{"formula": "Os2WCr5S8", "sg": "P1", "xc": "r2SCAN", "Cr–neighbour distance averaged over the 5 closest atoms [angstrom]": 2.326}